DFT results

- RuAl(110)/Pca2_1-Hf0.5Zr0.5O2(001)/RuAl(110) heterostructure under short-circuit boundary conditions, 8 cation planes thick, ordered alloy, CsCl-type RuAl strained to fit the film, abrupt single-domain model, polarization counted from cubic fluorite, with 1/2 O removed and 1/2 F added for each outermost cation at its top interface, polarized away from the top interface, at the interface that the polarization points toward: r²SCAN+rVV10 (remark: not checked against measurements; the film reconstructed here) areal number density of film O to electrode Al contacts 5.0 per nm², shortest O(film)–Al(electrode) distance 1.83 angstrom, average contact length d_avg from oxygen in the film to aluminum in the electrode 1.91 angstrom, areal number density of film O to electrode Ru contacts 5.0 per nm², shortest O(film)–Ru(electrode) distance 2.17 angstrom, average contact length d_avg from oxygen in the film to ruthenium in the electrode 2.25 angstrom